Simulation summary

crystal, symmetry, case, functional, remark, result
bromellite (beryllium oxide), -, "vacancy–H complex (V(O)–H(i)), charge -1, atom: O with 4 Be at 1.58 to 1.70 Å, 2.0 Å from the defect", r²SCAN, -, ground-state Bader charge of O -1.72 e; Bader charge difference Δq of O (defective minus pristine crystal) 0.00 e
breakup of the free diatomic anion OsF⁻ into Os⁻ and a neutral fluorine atom, -, -, ωB97M-V//ωB97X-D3(BJ), "not checked against measurements; includes a large, rough spin-orbit shift", ΔE_diss(0 K) 5.22 eV
gaseous HfFI3, -, -, ωB97X-D3(BJ), -, electric dipole magnitude 0.47 D
gas-phase dissociation TaCl(OEt) → TaCl + OEt, -, -, B2GP-PLYP-D3(BJ)//ωB97X-D3(BJ), not checked against measurements; a ground state's spin is unsure; spin-contaminated; a structure keeps a stray imaginary mode, "bond strength (BDE, 0 K) 5.60 eV"
aqueous Si–N bond cleavage in Si(OH)3-NH2 (Si3N4 cluster model) by H2O with the assistance of NH3, -, "microsolvated by 3 extra waters, 1 mol/L etchant, associative route", ωB97M-V/SMD//B3LYP-D4, "this method missed its lab check; in ωB97M-V/SMD it lies below a neighboring minimum, so is no barrier from that side", G(TS2) − G(separated reactants) for H transfer at 25 °C 12.1 kJ mol⁻¹
wurtzite GaN with Sb on 33.3% of the cation sites, -, "stress-free, one quasi-random Ga32Sb16N48 cell", r2SCAN+rVV10, -, cell volume per cation 26.22 Å³; axial ratio 1.697; mean wurtzite u value 0.3690
underdense amorphous InGaZnO4 of density 5.53 g/cm³, -, "O atom (of a hydroxyl; neighbours In at 2.12 Å (which has 6 O), In at 2.23 Å (5 O), In at 2.58 Å (5 O); H at 0.978 Å; 0.98 Å from the defect) at interstitial H (charge -1; as a hydroxyl; nearest metals Ga at 2.4 Å, In at 2.6 Å, In at 2.7 Å, Ga at 2.7 Å and Ga at 2.9 Å)", HSE06 ΔSCF on r2SCAN geometries, "a learned potential made the glass; metals trap two of the electrons, and in HSE06 such forms are almost never as stable as charge +1; without the cell's charged background, about 0.2 eV higher per unit of positive charge", O 1s XPS binding energy shift vs. the mean over O atoms in the defect-free film 0.59 eV
β-gallium oxide, -, "Te atom occupying an O lattice site (TeO), O sublattice position coordinated by 3 Ga atoms, mean separation 1.91 Å, total spin magnetization 0 μB (charge state +6), 1 μB (charge state +5), metastable state of the +6 defect", HSE06, "it has rearranged away from the named sites; the same atoms are lower as another defect; one charge is never the lowest (negative U); an unsure charge correction; from an extrapolated curve; such barriers missed their lab check, and real ones can be far lower", "classical electron-capture energy barrier from the crossing of the configuration-coordinate curves, initial charge +6 0.36 eV"
platinum, Fm-3m, "cleavage along a (111) plane doped with Si at Pt sites, silicon sheet concentration 3.72/nm², equivalent to 1 in every 4 primitive planar cells, neutral supercell, split at an interlayer distance of 2.27 Å", r²SCAN, "not checked against measurements; a lower, probably false magnetic state was set aside", "rigid ΔW_sep per Si atom (doped minus pure crystal) 0.25 eV; theoretical cohesive strength for rigid-block separation 28.4 GPa; change in peak cohesive stress (σ_max − σ_max,pure)/σ_max,pure 4.0 %"
clean cobalt (0001) surface, -, "reaction Hf(NMe2)4 → C8H23HfN4* + H* (by C-H scission; Hf(NMe2)4 = tetrakis(dimethylamido)hafnium) at a full inhibitor layer of bis(dimethylamino)dimethylsilane (bound by SiMe2(NMe2)2 → SiC6H17N2* + ½ H2; 0.7 per nm²), surface cell area 1.47 nm²", optB88-vdW//r2SCAN+rVV10, not checked against measurements, ETS − E(separated reactants) -0.42 eV; ΔE‡ (from the adsorbed state) 1.50 eV; ΔE_rxn (separated reactants → adsorbed products) -1.75 eV
zinc-blende boron phosphide, F-43m, "Mg atom occupying a B lattice site (MgB), q = -1", HSE06, -, direction-independent on-site spring constant k of magnesium 15.9 eV/Å²
amorphous Ga-Zn oxide (Ga:Zn = 1:5), -, "O atom (bonded to 1 Ga and 3 Zn at 1.85 to 2.12 Å), defect-free, quenched sample 2", r2SCAN with semicore states, such values missed their lab check; a learned potential made the glass, ¹⁷O C_Q -3.87 MHz
amorphous Si3N4 surface with 4.3 F/nm² and 4.3 NH/nm², -, "etch step F2(g) → F (on a further H) + F (on a further N), with the surface's N-H parted, which frees HF (the first reaction of F2 near the Si-N back bond of (*N)3SiF), at a site with one N that starts bonded to Si at 1.74, Si at 1.77 and Si at 1.79 Å, 1.16 nm² cell", rev-vdW-DF2//r2SCAN+rVV10, "not checked against measurements; its edge-sharing tetrahedra may be unusually reactive; one patch of a glass that a learned potential made; one site of one small amorphous model; the surface is metastable, as it has a lower form", E_rxn (product minus isolated reactants) -1.97 eV
an O vacancy with added NH near the interface of amorphous HfO2 on amorphous InGa3Zn2O8, -, 0.7 Å into the amorphous InGa3Zn2O8 from interface 1, r²SCAN, one site in one model; a nearby site is lower; a lower state of another sort isn't counted; a lower structure may be missing; not checked against measurements, energy gained on binding a free NH radical with the Fermi level at the bottom of the amorphous InGa3Zn2O8 conduction band 3.65 eV
substitutional gold on an tungsten site in a-WN, -, site average, RPBE on r2SCAN geometries, not checked against measurements; a learned potential made the glass; some hops differ from the host atom's; only 1 site gave a value; sites were chosen for an easy hop of the host's atom, "difference in vacancy-mediated diffusion activation energy from W self-diffusion, taken as barrier difference less vacancy binding energy -0.98 eV"
an O vacancy near the interface of amorphous Hf0.5Zr0.5O2 on amorphous SiO2, -, "2.7 Å into the amorphous Hf0.5Zr0.5O2 from interface 1, at a site bonded to 2 Hf + 1 Zr", HISS, one site in one model; shallow levels aren't counted; includes a wider rearrangement of the stack; a lower structure may be missing, "energetically favored charge state with the Fermi level at the top of the valence band of amorphous Hf0.5Zr0.5O2 2 e; q(EF = E_CBM), a-Hf0.5Zr0.5O2 0.00 e"
wz-AlN with a cation-site In concentration of 16.7%, -, "(0001) layer biaxially strained by +1%, one Al40In8N48 quasirandom cell, no configurational averaging", r2SCAN+rVV10, -, cell volume per cation 22.53 Å³; axial ratio 1.583; mean wurtzite u value 0.3835; mean in-plane stress (tensile positive) 4.2 GPa
reaction TiCpCl3* → TiCl3* + (Cp)* on Al-terminated Al3Ti(110), -, -, optB88-vdW//rev-vdW-DF2, "the same calculation in rev-vdW-DF2 missed its lab check; only an estimate, as no saddle converged", transition-state energy relative to the adsorbed reactant 0.67 eV; apparent activation energy relative to the gas-phase reactant -0.40 eV
reaction Al(hfac)* → Al* + hfac* on Rh(211), -, hfac: hexafluoroacetylacetonate, r2SCAN+rVV10//rev-vdW-DF2, the same calculation in rev-vdW-DF2 missed its lab check; a much lower path may exist; the slab's lower magnetic state isn't used, transition-state energy relative to the adsorbed reactant 1.90 eV
gas-phase reaction GaF3(NHMe2) → GaF3 + HNMe2, -, -, ωB97M-V//PBE0-D3(BJ), this method missed its lab check, "bond dissociation enthalpy, ΔH_298 176.0 kJ mol⁻¹; G(products) − G(reactants) at 298 K and 1 bar 129 kJ mol⁻¹; G(products) − G(reactants) at 500 K and 1 bar 96 kJ mol⁻¹; G(products) − G(reactants) at 700 K and 1 bar 64 kJ mol⁻¹"
the aqueous cleavage of the Ge-O bond of Ge(OH)3-OSiH3 (a cluster model of SiGe's oxide) by NH2OH (by its O), -, "3 further explicit waters, etchant at 1 mol/L, an alternative to the lowest path found, associative path", r2SCAN-D4/SMD//B3LYP-D4, this method missed its lab check, Gibbs free energy barrier at 25 °C (largest rise from the reactants or any preceding minimum) 46.9 kJ mol⁻¹
Mo on S's site in free-standing monolayer 2H-MoS2, -, -, HSE06, such values missed their lab check, (0/+) CTL above the VBM 0.55 eV; (0/+) CTL below the CBM 1.67 eV; vacuum-aligned ε(+1/0) -5.82 eV; (-/0) CTL above the VBM 1.62 eV; (-/0) CTL below the CBM 0.61 eV; vacuum-aligned ε(0/-1) -4.76 eV
wz-AlN with a cation-site Lu concentration of 16.7%, -, "biaxially strained (+3%) (0001) film, single Al40Lu8N48 SQS, coherent polarization reversal through the layered hexagonal phase", r2SCAN+rVV10, -, "mean anion displacement between the two polarization states, relative to the cations 0.994 Å; path-averaged effective charge of an anion -3.07 e"
unsupported 6-cation-layer (001) slab cleaved from ferroelectric o-Hf0.5Zr0.5O2 (Pca21), -, "polar axis along c, alternating Hf/Zr layers, uptake of 1 NH3 per 26 Å² on each face, face polarity labels taken from the as-cut slab", r2SCAN+rVV10, "not checked against measurements; the film left that phase as it relaxed, and what it became depends on the search", "slab energy in excess of the bulk crystal and free NH3 at 0 K, divided by the total area of both surfaces 1.104 J/m²; E_rel w.r.t. monoclinic P21/c bulk and NH3(g) at 0 K 343.0 meV per cation"
neutral Sc atom interacting with a neutral In atom in vacuum, -, "lowest-energy electronic solution found, vs. two non-interacting atoms", scalar-relativistic MP2, "not checked against measurements; less sure, as one determinant describes the pair poorly", interatomic potential energy U(r) at r = 2 Å 3.218 eV
amorphous indium gallium oxide with an atomic In:Ga ratio of 2:1, -, "In atom (bonded to 5 O; 2.92 Å from the defect) at interstitial H (charge -1; as a hydroxyl; nearest metals Ga at 2.4 Å, In at 2.6 Å, In at 2.6 Å, Ga at 2.8 Å and In at 2.9 Å)", r²SCAN, "such values missed their lab check, which had only other elements; a learned potential made the glass; metals trap two of the electrons, and in HSE06 such forms are almost never as stable as charge +1", nuclear quadrupole interaction constant C_Q(¹¹⁵In) 147 MHz; electric field gradient asymmetry parameter 0.38
"reaction SiH2CH3(a) → SiHCH3(a) + H(a) on IrSi(011), Si termination, b < a < c axis convention", -, -, rev-vdW-DF2, not checked against measurements, ΔE_rxn (species adsorbed separately) -0.27 eV
Re lattice-matched in-plane to an V(110) substrate, -, -, r2SCAN+rVV10, this method missed its lab check on wetting; the program warned about an electronic state; the slab's magnetism may be an artefact, "incremental formation energy per atom of layer 1 vs. unstrained bulk metal (negative values indicate wetting) -0.29 eV; surface energy change Δγ at 1 ML, with the film metal referenced to its bulk -0.75 J/m²; −E_ads per atom for the first monolayer, relative to free atoms (positive = bound) 8.25 eV"
4H-SiC, P63mc, "O on C's site next to P on Si's site, 4H polytype, charge +1, Cs symmetry, atom: the defect's O, with 3 Si as neighbours", PBEsol at r2SCAN's lattice, -, "ωE (stiffest axis, all other atoms clamped) 541 cm-1"
BPSG with an atomic ratio B:P:Si = 3:2:14 (modeled as Si28B6P4O75), -, "one H2O molecule, at the limiting constriction of one cell, ringed by 6 Si, 3 B, 1 P and 10 O atoms, centre 1.98 Å from the nearest atom of the unperturbed matrix, nearest contact H–O at 1.77 Å", transition-state theory on r2SCAN+rVV10, not checked against measurements; the glass is a bond-switching model; may hold only below about 10^2 Pa; uncertain by an order of magnitude or more; a real film may be far more permeable, "log₁₀[P/(mol m⁻¹ s⁻¹ Pa⁻¹)] (that cell, dilute gas, 25 °C) -17.8"
(21-30) 180° domain wall in wurtzite Al0.667Sc0.333N, -, "IDB* wall with one kink per 2.5 unit cells, moving by kink propagation, one random alloy configuration with 216 sites", HSE06 on r2SCAN+rVV10 geometries, not checked against measurements, γDW 203 mJ/m²
adsorbate-free Mo(110), -, "surface Mo atom (bonded to 10 Mo, and to O of the adsorbate; level with the adsorbate-free surface's top heavy atom; one of 2 alike) beside reacted MeOH (split into CH3O (on Mo) and H (on Mo)), adsorbed at an areal density of 0.89/nm²", r2SCAN on r2SCAN+rVV10 geometries, other products may be lower, "ground-state Bader charge of Mo 0.21 e; final-state Bader charge of Mo, including the core-hole charge -0.22 e; CLS_max − CLS_min for Mo 3d5/2 over like atoms (initial state) 0.10 eV"